Computed values

CoFe6Ni3 [Amm2] was studied in SOGGA, where its volume equals 11 Å³ per atom.
Cd3ZnS3Te [R3m] was studied in PBEsol (remark: doubtful), where its static dielectric constant equals 11.
Within PET-MAD-S 1.6 (machine-learned potential), Sb2Sn2TiZr [P4mm] is found to have a formation energy of -0.4 eV per atom.
FeSi-type AlPt (+3.6% strain along the [111] axis, no transverse cell relaxation) was studied in r2SCAN, where its mean distance to the nearest neighbour equals 2.617 Å, its shortest distance from Pt to its first shell of neighbours equals 2.612 Å and its longest distance from Pt to its first shell of neighbours equals 2.721 Å.
IrMo2Zn [P4/mmm] was studied in SevenNet-0 (machine-learned potential), where its formation energy equals -0.2 eV per atom.
CdSe4SnZn [I-4] ((001) biaxial strain, ε∥ = +2%, ε⊥ = 0) was studied in PBEsol (remark: doubtful), where its static dielectric constant equals 12.
Al3Hf2Ir3Mg3Zr [Imm2] was studied in PBEsol, where its volume equals 16 Å³ per atom.
Cu2RuW [Amm2] was studied in HSE03+SOC, where its density of states within about 0.2 eV of the Fermi level equals 0.564 states/eV per atom.
Within r2SCAN, Ge2Sn2Si3C [Amm2] is found to have a formation energy of 0.3 eV per atom.
CuInNi2 [P4/mmm] was studied in vdW-DF3-opt2 (remark: without LO-TO splitting), where its highest zone-center phonon frequency equals 244 cm⁻¹.
CuO8ScW2 [C2/c] was studied in r²SCAN+D3(BJ), where its volume equals 11 Å³ per atom.
Within PBEsol, Cd4Se5Sn [I4/mmm] (constrained to the Cd4SnS5 lattice) is found to have a density of states within about 0.2 eV of the Fermi level of 0.184 states/eV per atom.